freestanding HfO2 membrane with (100) faces and 6 cation layers, derived from the polar oIII polymorph (Pca2_1), c as the polar axis, adsorbate-free 1×2 supercell of area 51 Å² containing 2 Nd_Hf and 1 V_O, dopants in the first cation layer from the surface; r2SCAN on r2SCAN+rVV10 geometries (remark: not checked against measurements; the doped film is only metastable; includes a lasting rearrangement of the host); Nd doping energy relative to hexagonal Nd2O3 as reactant and monoclinic HfO2 as product: -0.186 eV per Nd; vacuum-level step change ΔΔE_vac (doped minus undoped, dopant side minus opposite side): -1.01 eV
a free-standing (001) film of 6 cation layers cut from polar orthorhombic (Pca21) ZrO2, polar axis c, 1×2 cell, with 2 × (OH⁻ added on the positive face and H⁺ added on the negative face), doped with 2 Nd for Zr and 1 O vacancy per 53 Å² cell, dopants in the outermost cation layer at the polarization's negative face; LDA on r2SCAN+rVV10 geometries (remark: not checked against measurements); Nd doping energy relative to hexagonal Nd2O3 as reactant and monoclinic ZrO2 as product: -0.626 eV per Nd